Simulation summary

| compound | symmetry | system | theory | remark | result | experiment |
|---|---|---|---|---|---|---|
| Ga2AlAs3 | Imm2 | - | HSE06@PBE | - | computed bandgap energy 1.38 eV | - |
| hexagonal Li6SbBi | P-6m2 | - | PBE | - | average volume per atom 20.5 Å^3/atom | - |
| tetragonal Ca2TiSnO6 | P4mm | - | PBEsol | - | formation energy -2.72 eV per atom | - |
| Hf2NbTi5Si8 | Pmm2 | +2.4% biaxial strain in the (010) plane | PBEsol | - | average volume per atom 15.6 Å^3/atom | - |
| rhombohedral CuScF4 | R-3m | - | SevenNet-0 (machine-learned potential) | - | formation energy -2.77 eV per atom | - |
| orthorhombic VW3Ge4Si4 | Imm2 | - | PBE | - | first-shell W bond distance (max.) 2.770 Å | - |
| wurtzite AlP | P63mc | - | GW (G0W0@PBE) | - | computed minimum direct band gap 3.312 eV | AlP (F-43m): smallest direct gap 3.62 eV |
| tetragonal Li2MgTa2O7 | I4/mmm | - | MACE-MPA-0+D3(BJ) (machine-learned potential) | - | lowest optical phonon frequency at Γ (imaginary shown as negative) -207.7 cm⁻¹ | - |
| tetragonal ordered Ba0.5Sr0.5HfO3 | P4/mmm | ε_[010] = -2%, uniaxial | PBE | doubtful | harmonic average of the effective mass of holes over crystal directions 1.237 m_0 | - |
| CsKMnF6 | Cmcm | - | PBE+U | - | largest local spin magnetic moment μ_spin 2.970 Bohr magnetons | - |
| ZrS2 | - | nanosheet | LDA | - | computed minimum direct band gap 1.563 eV | - |
| orthorhombic LiFe5F12 | Cmmm | - | PBE+U | - | formation energy -2.67 eV per atom | - |
| orthorhombic ZrCoH3 | Cmcm | - | optB86b-vdW | doubtful: it includes the strain energy of another functional's geometry | formation energy -0.44 eV per atom | - |
| tetragonal WCrN | P4/nmm | ε_[110] = +2%, uniaxial | PBE | - | average volume per atom 10.9 Å^3/atom | - |
| PbTi2SnO6 | P4/mmm | at 12 GPa | PBE | - | average volume per atom 11.7 Å^3/atom | - |
| TaVO5 | Pm | - | BLYP | doubtful | average electron effective mass 0.81 m_0 | - |
| trigonal PbHgSeTe | P3m1 | - | PBE | - | average volume per atom 38.8 Å^3/atom | - |
| hexagonal AgAl | P-6m2 | - | r2SCAN | without LO-TO splitting | highest phonon wavenumber at q = 0 (without LO–TO splitting) 260 cm⁻¹ | - |
| trigonal HfTe2 | P-3m1 | - | LDA | without LO-TO splitting | highest phonon wavenumber at q = 0 (without LO–TO splitting) 185 cm⁻¹ | - |
| tetragonal CsBrF | I4/mmm | +1.5% (001) biaxial strain, out-of-plane dimension fixed | PBE | - | average electron effective mass 1.55 m_0 | - |
| tetragonal NaCa2Nb3O10 | P4/mmm | - | MACE-MPA-0 (machine-learned potential) | - | lowest optical phonon frequency at Γ (imaginary shown as negative) -110.2 cm⁻¹ | - |
| monoclinic Pb2ZrSnO6 | Cm | - | r2SCAN | - | computed bandgap energy 3.06 eV | - |
| anatase-type ZrO2 | I4_1/amd | - | PBEsol | - | a-axis length 4.001 Å; cell parameter along the c axis 10.66 Å; crystal density 4.796 g/cc; mean nearest-neighbor separation 2.067 Å; shortest O–neighbor distance in the first coordination shell 2.067 Å; first-shell O bond distance (max.) 2.146 Å | ZrO2 (α, monoclinic, P21/c): density 5.68 g/cm³ (293 K) |
| BiSb3Te6 | Pm | - | PBE+D3(BJ) | - | a-axis length 7.453 Å; unit cell dimension b 4.301 Å; cell parameter along the c axis 10.28 Å; crystal density 6.961 g/cc; mean nearest-neighbor separation 3.032 Å | - |